Q: What does r²SCAN+rVV10 in VASP give for Al_4 cluster on 1L-WS$_2$ (unreacted with the surface) (remark: this method missed its lab check)?
A: The energy of the heaped or upright form less the flat-lying form is 0.60 eV.

Q: What does PBE0-D3(BJ)//ωB97X-D3(BJ) give for the gas-phase dissociation AlCl3(AsH3) → AlCl2(AsH3) + Cl (remark: not checked against measurements)?
A: The bond dissociation energy at 0 K is 5.03 eV.

Task: estimate the r2SCAN result for Al6Re (Cmcm) (r2SCAN structure, axes b < a < c).
Answer: mean Fermi velocity 6.06 ×10⁵ m/s

Task: estimate the HSE06 on r²SCAN geometries result for a Zn atom (bonded to 4 O; 2.80 Å from the defect) at interstitial H (charge +1; as a hydroxyl; nearest metals Zn at 2.4 Å, Zn at 2.6 Å, Zn at 2.6 Å, Zn at 2.6 Å and Zn at 2.7 Å) in amorphous Ga-Zn oxide (Ga:Zn = 1:5) (remark: such values missed their lab check; a learned potential made the glass; the sign means little, as η is near 1).
Answer: quadrupole coupling C_Q of ⁶⁷Zn 18.0 MHz

Task: estimate the HISS result for a H interstitial defect in 4H-silicon carbide (net spin 1 μB at charge 0 and 0 μB at charge -1, in a metastable form at charge -1) (remark: one charge is never the lowest (negative U); such values missed their lab check).
Answer: vertical emission energy if radiative (electron capture at charge 0) 1.33 eV, vertical photoionization energy (electron release from charge -1) 2.93 eV, vertical emission energy if radiative (hole capture at charge -1) 0.75 eV and vertical photoionization energy (hole release from charge 0) 2.35 eV

Task: estimate the PBEsol on r²SCAN geometries result for an extra Ru atom in amorphous Ta36Si14N50 (relaxed from the largest voids, mean over sites) (remark: not checked against measurements; a learned potential made the glass; the glass settled further at some sites).
Answer: solution energy (against bulk Ru) 0.33 eV

Task: estimate the r2SCAN result for N occupying the oxygen site in amorphous 10:1:1 In-Ga-Zn oxide (at an O site originally bonded to Ga at 1.87 Å, In at 2.19 Å, In at 2.31 Å) (remark: a learned potential made the glass; not checked against measurements, and a related check on crystals missed; the RPA puts such levels lower in energy; one site in one model; in a larger cell the conduction band may take its electrons).
Answer: transition level below conduction band (+1/-1) 0.32 eV

Task: estimate the optB88-vdW//rev-vdW-DF2 result for iodine transfer from adsorbed Ta(NH$_3$)I$_5$ to the N-terminated ε-TaN(10$\bar{1}$1) surface to form adsorbed Ta(NH$_3$)I$_4$ (remark: this method puts whole depositions too far uphill).
Answer: reaction energy (each species adsorbed separately) -3.44 eV

Q: What does PBEsol ΔSCF on r²SCAN+rVV10 geometries give for a C atom (in C8H11O2Si; bonded to 3 H and O; one of 2 alike) of the adsorbed product of the step N-H* + SiPh(OMe)3 → N-SiPh(OMe)2* + MeOH on β-Si$_3$N$_4$(0001) slab terminated by 6.0 NH$_2$ and 6.0 NH per square nanometer of surface (coverage 0.67 per nm²) (remark: not checked against measurements; the product may have lower forms)?
A: The core-level C 1s binding-energy shift (relative to C bonded to 3 H and O in gaseous SiPh(OMe)3) is -1.54 eV.

Q: What does transition-state theory on r²SCAN+rVV10 give for a single P adatom on Cu(111) (remark: this method missed its lab check on barriers; only a scale, as the barrier is under 3 kT)?
A: The rate per path of hopping in the easiest direction (25 °C) is 2.6e+11 s⁻¹, the rate per path of hopping in the easiest direction (100 °C) is 4.6e+11 s⁻¹, the rate per path of hopping in the easiest direction (250 °C) is 8.8e+11 s⁻¹ and the rate per path of hopping in the easiest direction (400 °C) is 1.3e+12 s⁻¹.

Q: What does r2SCAN give for a Zn atom (bonded to 4 O; 3.41 Å from the defect) at interstitial H (charge -1; as a hydroxyl; nearest metals Ga at 2.4 Å, In at 2.6 Å, Ga at 2.7 Å, Ga at 2.9 Å and Zn at 3.1 Å) in amorphous InGaZnO$_4$ cooled from the melt at 3 K/ps (remark: such values missed their lab check; a learned potential made the glass; metals trap two of the electrons, and in HSE06 such forms are almost never as stable as charge +1)?
A: The quadrupole coupling C_Q of ⁶⁷Zn is -22.2 MHz and the field-gradient asymmetry η is 0.39.

Task: estimate the r²SCAN + dilute-defect thermodynamics result for a vacancy on the Si sublattice in titanium disilicide (No. 70) (with a the shortest axis and c the longest) (remark: not checked against measurements).
Answer: effective formation energy at low temperature (stoichiometric crystal) 2.47 eV

Task: estimate the HSE06 result for O vacancy decorated with 2 F atoms near the amorphous HfO$_2$/amorphous InGaZn$_4$O$_7$ interface (0.6 Å into the amorphous InGaZn4O7 from interface 1) (remark: one site in one model; a nearby site is lower; a lower state of another sort isn't counted; includes a wider rearrangement of the stack; a lower structure may be missing; not checked against measurements).
Answer: binding energy (positive if bound) relative to 2 free F atoms (Fermi level at the VBM of amorphous InGaZn4O7) 4.09 eV, binding energy (positive if bound) relative to 2 free F atoms (Fermi level at mid-gap of amorphous InGaZn4O7) 6.56 eV and binding energy (positive if bound) relative to 2 free F atoms (Fermi level at the CBM of amorphous InGaZn4O7) 9.04 eV

Q: What does r²SCAN+rVV10 on r²SCAN geometries give for an additional aluminum atom in the amorphous ZnSnO$_3$ matrix (charge +3, mean over cells) (remark: not checked against measurements; a learned potential made the glass)?
A: The barrier to migrate 10 Å from its lowest site is 2.60 eV.

Q: What does transition-state theory on rev-vdW-DF2//r²SCAN+rVV10 give for pyridine adsorbed on bare Mo(110) (1.12 nm² cell, gas at 10 Pa) (remark: this method missed its lab check on desorption)?
A: The log10 of the equilibrium fractional coverage by the intact molecule, ignoring reactions (250 °C) is 0.0.

Q: What does HISS give for oxygen vacancy (V_O) in the vicinity of the Al$_2$O$_3$/Al$_{0.25}$Ga$_{0.75}$N(0001) interface (3.6 Å into the amorphous Al2O3 from interface 1, the Ga face, (0001), of Al0.25Ga0.75N against Al2O3, at a site bonded to 3 Al, Fermi level at the VBM of Al0.25Ga0.75N, against O2 molecules) (remark: one site in one model; includes a wider rearrangement of the stack; not converged with the cell's size; not checked against measurements)?
A: The formation energy (charge +1) is 3.04 eV.

Task: estimate the HSE06 on r²SCAN geometries result for an O atom (bonded to 3 Ga; 3.99 Å from the defect) at an O vacancy holding one H (charge -1; as H on metal; the missing O was bonded to 3 Ga; nearest metals Ga at 1.5 Å, Ga at 1.7 Å, Ga at 2.1 Å, Ga at 3.2 Å and Ga at 3.4 Å) in amorphous Ga-Zn oxide (Ga:Zn = 5:1) (remark: such values missed their lab check; a learned potential made the glass; metals trap two of the electrons, and in HSE06 such forms are almost never as stable as charge +1).
Answer: quadrupole coupling C_Q of ¹⁷O 6.02 MHz

Task: estimate the r2SCAN result for a pair made of a substitutional Sb impurity and a C interstitial defect in c-silicon (charge +1, Cs symmetry, local vibrational mode: the 2nd highest of 3, mainly a stretch of Si-C).
Answer: isotope shift of the harmonic wavenumber (¹³C in place of ¹²C at the defect's C) -28.1 cm-1 and isotope shift of the harmonic wavenumber (³⁰Si in place of ²⁸Si at a Si 1.73 Å from the defect's C) -6.7 cm-1

Task: estimate the r²SCAN + Landauer transport result for Ag_Al substitution at the Σ3 (112)[1$\bar{1}$0] STGB in CsCl-type RuAl (2.29 solute atoms per nm²) (remark: this method missed its lab check on pure metals' clean boundaries; a lower, rearranged form isn't counted; may not be converged).
Answer: specific resistance added to the clean boundary's 0.209 fΩ m², specific resistance 0.864 fΩ m², mean electron reflection probability 54.2 % and Landauer conductance per area 0.6266 ×10¹⁵ S/m²

Q: What does PBE0-D3(BJ) give for the gas-phase reaction Si(iBu)(OMe)3 → SiH(OMe)3 + Me2C=CH2?
A: The magnitude of the transition state's imaginary frequency is 554 cm-1, the C-H distance in the transition state (breaking bond) is 1.821 Å, the Si-C distance in the transition state (breaking bond) is 2.100 Å and the Si-H distance in the transition state (forming bond) is 1.592 Å.

Q: What does rev-vdW-DF2//r²SCAN+rVV10 give for the etch step *AlCl2 + Cl2(g) → *AlCl2-Cl + Cl (on 1 Al and 1 N) (Cl2 splitting its Cl-Cl bond; once the site has reacted with 2 Cl2) on bare AlN(10$\bar{1}$0) surface (0.93 nm² cell) (remark: not checked against measurements)?
A: The adsorption energy before reaction (negative if bound) is -1.19 eV.

Q: What does ωB97X-D3(BJ) give for the reactant complex of the gas-phase ligand exchange Ir(Me-amd)(CO)2 + BH3 → IrH(CO)2 + BH2N(C(CH3)(NCH3))(CH3) (singlet; Me-amd: N,N'-dimethylacetamidinate)?
A: The entropy at 298 K and 1 bar relative to the separated reactants is -171.5 J/(mol K) and the total Hirshfeld charge on the first reactant's atoms is 0.43 e.

Task: estimate the r²SCAN + Boltzmann transport with a constant mean free path result for NiAs-type IrSn (No. 194) (r2SCAN structure) (remark: this method missed its lab check).
Answer: apparent carrier density from the size of the mean Hall coefficient at 295 K 7.58 ×10²² cm⁻³ and Hall mobility at 295 K per nm of mean free path 0.739 cm²/(V s)

Task: estimate the r²SCAN-D4//PBE0-D3(BJ) result for the gas-phase reaction Ge2H6 + NH3 → GeH3(NH2) + GeH4 (remark: not checked against measurements; the barrier from the reactants' complex may be much higher).
Answer: activation enthalpy at 298 K (one step, from separated reactants) 171.8 kJ/mol

Q: What does transition-state theory on rev-vdW-DF2//r²SCAN+rVV10 give for the reaction O-H* + Mo(NtBu)2(NMe2)2 → O-Mo(NtBu)2(NMe2)* + HNMe2 (Mo(NtBu)2(NMe2)2 = bis(tert-butylimido)bis(dimethylamido)molybdenum) at a full inhibitor layer of (dimethylamino)trimethylsilane (bound by SiMe3(NMe2) + H* → SiC3H9* + C2H7N; 2.8 per nm²), less one molecule per cell, on amorphous SiO2 with 4.1 OH per nm² (1.45 nm² cell, gas at 10 Pa) (remark: not checked against measurements; one patch of a glass that a learned potential made; the slab has a lower form; with estimated vibrations)?
A: The Arrhenius activation energy of the reaction from the adsorbed state (250 °C) is 0.24 eV, the log10 of the rate constant of the reaction from the adsorbed state in s⁻¹ (250 °C) is 9.0, the log10 of the reverse rate constant in s⁻¹ (250 °C) is 9.2 and the log10 of the reaction probability per collision (250 °C) is -5.6.

Task: estimate the harmonic transition-state theory on r²SCAN+rVV10//rev-vdW-DF2 result for the elementary step Ti(CH$_3$)* + * → Ti(CH$_2$)* + H* on Al$_3$Ti(110) with Al termination (remark: the same calculation in rev-vdW-DF2 missed its lab check on barriers; the program warned about an electronic state; the barrier may be too low, as DFT didn't follow the whole path).
Answer: log10 of the backward rate constant in s⁻¹ (300 °C, per site at unit coverages) 6.3

Q: What does LDA on r²SCAN+rVV10 geometries give for a freestanding Hf$_{0.5}$Zr$_{0.5}$O$_2$ membrane with (100) faces and 6 cation layers, derived from the monoclinic P21/c polymorph (Hf and Zr in alternate planes, with 1 HF taken up on each face per 27 Å² cell) (remark: not checked against measurements)?
A: The surface energy (mean of both faces, relative to the crystal and free HF at 0 K) is 0.45 J/m², the energy relative to the bulk monoclinic (P21/c) phase and free HF at 0 K is 128.2 meV per cation and the energy change from the bare film (per HF taken up, negative if favorable) is -2.515 eV.

Q: What does r2SCAN give for B on the Si site at the (114)[1$\bar{1}$0] symmetric tilt grain boundary in C11b WSi$_2$ (substituting for Si 0.4 Å from the boundary plane, one solute atom per 0.82 nm²) (remark: not checked against measurements; the solute relaxes over 1 Å off that site)?
A: The segregation energy from a substitutional site in bulk WSi2 (negative if bound) is -0.50 eV.

Task: estimate the HSE06 on r²SCAN+rVV10 geometries result for non-polar orthorhombic (Pbcn) HfO2 with Pb on 3.12% of the cation sites and compensating vacancies on 1.56% of the O sites (stress-free, one quasi-random Hf31PbO63 cell) (remark: not checked against measurements).
Answer: highest filled level relative to the polar Pca21 phase's (aligned at the anions) -0.31 eV and lowest empty level relative to the polar Pca21 phase's (aligned at the anions) 0.02 eV

Q: What does CCSD(T)//ωB97X-D3(BJ) give for gaseous GeCl2(NH2) (name: amidodichlorogermanium) (remark: not checked against measurements)?
A: The vertical ionization energy is 8.69 eV, the adiabatic ionization energy is 7.62 eV, the vertical electron affinity is 2.16 eV, the adiabatic electron affinity is 3.12 eV and the anion vertical detachment energy is 4.09 eV.

Q: What does r²SCAN+rVV10 give for SiH$_3$Cl on fluorinated monoclinic HfO$_2$($\bar{1}$11) with 18.3 F/nm² (coverage 0.76 per nm², intact) (remark: the surface is metastable, as it has a lower form)?
A: The net Bader charge on the adsorbate is 0.06 e and the vacuum level shift on adsorption is -0.40 eV.

Q: What does optB88-vdW//r²SCAN+rVV10 give for the reaction MoCp2H2 → MoH(C5H5)2* + H* (MoCp2H2 = bis(cyclopentadienyl)dihydridomolybdenum) on amorphous WO$_3$ slab with a surface OH density of 4.1 per nm², modeling the native oxide on tungsten (1.46 nm² cell) (remark: r2SCAN+rVV10 missed its lab check on barriers; a higher saddle may lie on the way; an unconfirmed saddle; one patch of a glass that a learned potential made)?
A: The activation barrier (from the adsorbed state) is 1.33 eV and the transition-state energy (relative to the separated reactants) is -0.15 eV.